Computed values

| Formula | Symmetry | System | Functional | Remark | Conduction-band effective mass [mₑ] |
|---|---|---|---|---|---|
| Tl2SnSeTe | P21/m | - | DFT (r2SCAN) | - | 0.20 |
| Rb2MgCdF6 | Fm-3m | +2% biaxial strain in the (001) plane | HLE16 | - | 0.83 |
| pyrochlore Sc2Si2O7 | Fd-3m | +6.75% shear strain between [001] and [110] | DFT (r2SCAN) | - | 2.23 |
| TlRbSn2O3 | R-3m | - | DFT (PBEsol) | - | 0.39 |
| Fr2AsOF5 | I4mm | at 3 GPa | hybrid DFT (HSE06) | - | 0.58 |
| In8P7Sb | P-4m2 | - | HISS+SOC | - | 0.10 |
| BiSe2 | P-1 | at 1 GPa | r²SCAN+D3(BJ) | - | 0.16 |
| SbAs3Se6 | P21/m | +0.8% uniaxial strain along [100] | r²SCAN+D3(BJ) | - | 0.24 |
| Al5InP2As4 | P3m1 | +2% uniaxial strain along [1-100], other dimensions held | DFT (PBEsol) | - | 0.34 |
| TeO3 | R-3c | -2.4% uniaxial strain along [0001] | SG4 | - | 0.53 |
| LaTaO4 | Pbca | - | hybrid DFT (HSE06) | - | 0.54 |
| InSc4N5 | I4/m | +1.5% biaxial strain in the (001) plane | LAK | doubtful | 0.55 |
| Mg2PdO4 | Cmmm | - | DFT (LDA) | doubtful | 0.91 |
| Ti3SnO8 | P2 | +1.5% uniaxial strain along [100] | GLLB-SC | - | 1.53 |
| C18H14O2S2 | P-1 | at 2 GPa | SCC-DFTB+LJ (tight binding) | doubtful | 2.89 |
| NaCdI3 | R-3 | -2% biaxial strain in the (0001) plane | DFT (PBEsol) | - | 0.25 |
| HfZr2SiC4 | P3m1 | - | TASK | - | 0.54 |
| C12H10Cl2HgN2O4 | P-1 | - | rVV10 | doubtful: the result may have an error that comes from the set-up or the analysis | 5.46 |
| Mg2Hg3Te5 | I-4m2 | -0.8% biaxial strain in the (001) plane | DFT (PBEsol) | doubtful: the gap is so narrow that the bands may be inverted | 0.03 |
| NaLiGeTeO6 | R3 | - | DFT (PBEsol) | - | 0.48 |
| C8H10 | P21/c | at 3 GPa | OFR2 | - | 1.82 |
| KNbO3 | Amm2 | +3% shear strain between [001] and [100] | mBJ | doubtful: the cells may differ in a second way, such as a distortion that only some of them made, so their differences needn't come from the stated change | 0.70 |
| Cs2AgCoCl6 | P-3m1 | - | DFT (r2SCAN) | doubtful | 2.37 |
| BaPbTe2 | P4/mmm | - | DFT (r2SCAN) | - | 0.17 |
| HgSnSeTe | P63mc | - | r²SCAN+rVV10 | doubtful | 0.30 |
| YbCl2 | P-3m1 | - | TM | - | 0.40 |
| CCl3F3Si | C2/m | - | DFT (LDA) | - | 2.38 |
| C4H6N4O3S2 | P-1 | - | r²SCAN+D4 | - | 2.99 |
| PbSnMgTe3 | C2/m | C2 order with 57% unlike pairs | DFT (PBEsol) | doubtful | 0.23 |
| CuSbSeTe | R-3m | - | mTASK | - | 0.17 |
| Fr3RbAu4 | Pmmm | - | TASK | - | 0.30 |
| BaAs2O6 | C2/c | -0.75% uniaxial strain along [001] | DFT (r2SCAN) | - | 0.49 |